First-principles data

With CCSD(T)//ωB97X-D3(BJ), we obtain for H⁻ production by DEA to gas-phase GaH3 with GaH2 as the neutral fragment (remark: not checked against measurements) an E_th (thermochemical, 0 K) of 2.72 eV.
With B2GP-PLYP-D3(BJ)//ωB97X-D3(BJ), we obtain for the reaction TeHBr(g) + e⁻ → TeBr⁺(g) + H(g) + 2e⁻ (remark: not checked against measurements) an E_th (thermochemical, 0 K) of 11.08 eV.
With CCSD(T)//ωB97X-D3(BJ), we obtain for the gas-phase dissociative electron attachment e⁻ + ZnH(NMe2) → Zn(NMe2)⁻ + H (remark: not checked against measurements) an E_th (thermochemical, 0 K) of 2.10 eV.
Calculations on the gas-phase dissociative ionization e⁻ + In(allyl)3 → In(allyl)2⁺ + allyl + 2 e⁻ with ωB97M-V//ωB97X-D3(BJ) (remark: not checked against measurements) yield an E_th (thermochemical, 0 K) of 7.89 eV.
With CCSD(T)//ωB97X-D3(BJ), we obtain for the gas-phase dissociative ionization e⁻ + Ga(iPr)2 → Ga(iPr) + iPr⁺ + 2 e⁻ (remark: not checked against measurements) an E_th (thermochemical, 0 K) of 8.53 eV.
With B2GP-PLYP-D3(BJ)//ωB97X-D3(BJ), we obtain for the gas-phase dissociative electron attachment e⁻ + Co(CO)(NO)(PF3) → Co(CO)(NO)⁻ + PF3 (remark: not checked against measurements) an E_th (thermochemical, 0 K) of 0.00 eV.
With B2GP-PLYP-D3(BJ)//ωB97X-D3(BJ), we obtain for the gas-phase dissociative ionization e⁻ + InMe(nPr) → In(nPr)⁺ + CH3 + 2 e⁻ (remark: not checked against measurements) an E_th (thermochemical, 0 K) of 7.86 eV.
Calculations on the gas-phase dissociative ionization e⁻ + tBuSH → (CH3)2CSH + CH3⁺ + 2 e⁻ (parent molecule: tert-butanethiol) with CCSD(T)//ωB97X-D3(BJ) (remark: not checked against measurements) yield an E_th (thermochemical, 0 K) of 13.35 eV.
Calculations on the gas-phase DEA channel COBr2 + e⁻ → COBr⁻ (as loosely bound fragments) + Br with B2GP-PLYP-D3(BJ)//ωB97X-D3(BJ) (remark: not checked against measurements) yield an E_th (thermochemical, 0 K) of -1.11 eV.
Calculations on the formation of the Ir(CO)⁺/I⁻ ion pair in electron collisions with free IrI(CO) molecules with r²SCAN-D4//ωB97X-D3(BJ) (remark: not checked against measurements; a ground state's spin is unsure) yield an E_th (thermochemical, 0 K) of 8.17 eV.
With B2GP-PLYP-D3(BJ)//ωB97X-D3(BJ), we obtain for the gas-phase ion-pair formation e⁻ + SiHEt3 → SiEt3⁺ + H⁻ + e⁻ (remark: not checked against measurements) an E_th (thermochemical, 0 K) of 9.35 eV.
Calculations on the gas-phase dissociative ionization e⁻ + InH2(NEtMe) → InH(NEtMe)⁺ + H + 2 e⁻ with r²SCAN-D4//ωB97X-D3(BJ) (remark: not checked against measurements) yield an E_th (thermochemical, 0 K) of 9.20 eV.